First-principles data

Formula & Space group & Theory & Remark & Result \\
\hline
Ta2ZnGa2Al3 & P-4m2 & r2SCAN & - & electrons per atom (filled shells, Ta 5d) 4.5; band centre from the Fermi level (filled shells, Ta 5d) -2.28 eV; electrons per atom (filled shells, Zn 3d) 9.9; band centre from the Fermi level (filled shells, Zn 3d) -7.59 eV; electrons per atom (filled shells, Ga 4s) 1.0; band centre from the Fermi level (filled shells, Ga 4s) -7.15 eV \\
LaPd$_3$Ge & No. 63 & r2SCAN & - & elastic constant (C11) 194 GPa; elastic constant (C12) 104 GPa; elastic constant (C13) 83.0 GPa; elastic constant (C22) 168 GPa; elastic constant (C23) 106 GPa; elastic constant (C33) 148 GPa \\
Y2AuGe & P21/m & r2SCAN & - & mean Bader charge (Y) 1.71 e; mean Bader charge (Au) -1.79 e; mean Bader charge (Ge) -1.64 e \\
Mn3O4F2 & Cm & r²SCAN+U & - & nearest neighbours (Mn–O) 1.78 Å; nearest neighbours (Mn–F) 1.91 Å \\
Pd9CuAu2 & P4/mmm & r2SCAN & metallic, and in good metals electrons carry most of the heat & bulk over shear modulus 3.59; longitudinal sound speed 4.30 km/s; transverse sound speed 1.94 km/s; mean sound speed 2.19 km/s; Debye temperature 264 K; minimum lattice thermal conductivity 0.75 W/(m K) \\
AgGe2AsS6 & C2/c & r²SCAN shifted to the HSE06 gap & - & computed onset above band gap 0.31 eV; onset of direct absorption at 10 per μm 2.60 eV; direct absorption at 589 nm 0.00 per μm; efficiency of an ideal solar cell 0.5 μm thick by direct absorption 14.3 % \\
C$_{12}$H$_7$Br$_3$O & No. 2 & r²SCAN+rVV10 & - & hole mass (at 10° from [111]) 7.3 m_e; hole mass (at 8° from [11−1]) 9.3 m_e; hole mass (at 17° from a) 23 m_e \\
Na$_2$Cu$_2$(P$_2$O$_7$)F$_2$ & No. 15 & r²SCAN+U & - & electrons per atom (filled shells, F 2p) 5.7; band centre from the valence band top (filled shells, F 2p) -2.38 eV \\